Computed values

| Formula | Symmetry | Case | Theory | Remark | Surface energy γ [J/m^2] |
|---|---|---|---|---|---|
| Ir3InB | #221 | (310) face | r2SCAN | - | 1.8 |
| CsFeF6 | #148 | (41-50) face | r2SCAN | perhaps lowered by a distortion | 0.1 |
| KZnGaAs2 | #62 | (101) face | r²SCAN+rVV10 | may be polar | 0.7 |
| La3CuO6 | P2/m | (001) surface | r²SCAN+U+rVV10 | - | 1.2 |
| Cu(CO)(BF4) | #160 | (01-15) face | r²SCAN+U+rVV10 | - | 0.2 |
| Co4Cr2O9 | #150 | (01-13) face | r2SCAN | may be polar | 1.9 |
| Ag2AlBSe4 | #82 | (102) face | r2SCAN | - | 0.4 |
| LiYB4 | #65 | (201) face | r2SCAN | - | 1.2 |